We ran HSE06 hybrid DFT on CaSc2O4 (Pmmn) and found that its calculated least direct gap is 5.34 eV.
When Ag6Au2Te3S (C2) is calculated with HSE06 hybrid DFT, the calculated least direct gap is 0.64 eV.
When Ni2WO6 (P-3) is calculated with r²SCAN+U, the calculated least direct gap is 2.00 eV.
When RbTlBr4 (I41/a) is calculated with r²SCAN+rVV10, the calculated least direct gap is 2.12 eV.
We ran r²SCANh on MgB12H9 (C2) and found that its calculated least direct gap is 4.29 eV, its density is 1.04 g/cm³ and its energy above competing phases is -6 meV/atom.
When Si3O4 (P2) is calculated with r2SCAN meta-GGA, the calculated least direct gap is 1.47 eV.
We ran HSE06 hybrid DFT on calcium pentafluoroaluminate (Cmcm) and found that its calculated least direct gap is 8.79 eV.
In the lab, TiO2 (anatase, I41/amd) shows a smallest direct gap of 3.5 eV. When baddeleyite-type titanium dioxide is calculated with HSE06 hybrid DFT, the calculated least direct gap is 3.93 eV.
We ran r²SCAN+rVV10 on RhVS4 (Pnma) and found that its calculated least direct gap is 0.25 eV.
We ran r²SCAN+rVV10 on Sc2SnSe5 (C2/m) and found that its calculated least direct gap is 1.00 eV.
We ran HSE06 hybrid DFT on Ni2InAlO5 (P21) and found that its calculated least direct gap is 3.38 eV and its density is 5.93 g/cm³.
We ran HSE06 hybrid DFT on Tl2TeO6 (P2/c) and found that its calculated least direct gap is 1.14 eV.
We ran HSE06 hybrid DFT on SiB5C (C2/m) and found that its calculated least direct gap is 3.51 eV.
We ran HSE06 hybrid DFT on FeAl3N4 (P3m1) and found that its calculated least direct gap is 2.91 eV.
When Cu3Al20Sb21 (P1) is calculated with HSE06 hybrid DFT, the calculated least direct gap is 1.31 eV and the calculated band gap with spin-orbit coupling is 1.03 eV.
We ran r²SCANh on Rh2WO6 (P-31m) and found that its calculated least direct gap is 1.05 eV, its density is 8.68 g/cm³ and its energy above competing phases is 62 meV/atom.